Al1 Ni1 in Pm-3m, #221, vacancy-mediated Ge diffusion, on the Ni sublattice, in a pair with one Ni vacancy by DFT-r2SCAN (remark: not checked against measurements) → E_b(solute–vacancy), with E_b > 0 for attraction 0.12 eV
NiSi in Pnma, Cu migration by the vacancy mechanism, on Ni's site, paired with a vacancy of Ni, axes b < a < c by optB86b-vdW on r²SCAN geometries (remark: not checked against measurements) → E_b(solute–vacancy), with E_b > 0 for attraction 0.11 eV